Calculated properties

According to r²SCAN+rVV10, the etch step (*O)2SiF2 + HCl(g) + NH3(g) → (*O)SiClF2 + *OH + NH3(g) (HCl breaking the Si-O back bond, with NH3 as the proton's relay) on α-quartz SiO2(0001) with a geminal silanol density of 9.7 nm⁻² (1.44 nm² supercell) (remark: a proton is already shared or passed in the adsorbed state) has a vibrational zero-point term in the energy of co-adsorption of both unreacted molecules of 0.28 eV. According to r²SCAN+rVV10, the etch step (*Si)3CH + HF(g) + H2O(g) → (*Si)3CF + H2(g) + H2O(g) (HF replacing H, with H2O as the proton's relay) on 4H-SiC(000-1) with a single hydrogen atom chemisorbed on each first-layer C atom (0.98 nm² supercell) (remark: on the hexagonally stacked one of this polytype's two terraces) has a vibrational zero-point term in the energy of co-adsorption of both unreacted molecules of 0.15 eV and a ZPE(separated products) − ZPE(separated reactants) of -0.20 eV.